Q: What does r2SCAN molecular dynamics give for the recoil ejection of F from the surface of fluorinated (0001) surface of α-Al2O3 with 15.3 bridging F per nm² (kick 50° from the outward normal at a random open azimuth to the outermost F, which has 2 F-Al bonds to the surface, 1.37 nm² cell at 0 K, single trajectory after a 13.18 eV recoil)?
A: The kinetic energy of the F along the normal (at 67.16 fs) is 1.32 eV.

Task: estimate the r2SCAN molecular dynamics result for the recoil ejection of F from the surface of F-modified Ge(100) (3.1 F atoms/nm² added to the clean p(2×2) buckled-dimer surface) (T = 0 K, cell area A = 1.28 nm², E_recoil = 5.156 eV, outward and ⊥ surface, outermost F bound to 1 surface Ge, single trajectory).
Answer: kinetic energy of the F along the normal (at 7.82 fs) 3.80 eV, kinetic energy of the F along the normal (at 17.45 fs) 2.28 eV, kinetic energy of the F along the normal (at 29.91 fs) 1.37 eV, kinetic energy of the F along the normal (at 42.61 fs) 0.99 eV and kinetic energy of the F along the normal (at 60.23 fs) 0.76 eV

Task: estimate the r2SCAN molecular dynamics result for the recoil ejection of F from the surface of fluorinated monoclinic HfO2 (001) bearing 7.6 bridge-bonded F/nm², then modified by 5.7/nm² substitutions of 2 F for an O (PKA: F with 3 F–Hf bonds to the surface, depth from topmost atom: 2.37 Å, E_PKA = 16.62 eV, direction: outward normal, cell: 1.06 nm², temperature: 0 K, one trajectory).
Answer: kinetic energy of the F along the normal (at 44.93 fs) 2.17 eV, kinetic energy of the F along the normal (at 55.16 fs) 1.78 eV and kinetic energy of the F along the normal (at 67.64 fs) 1.56 eV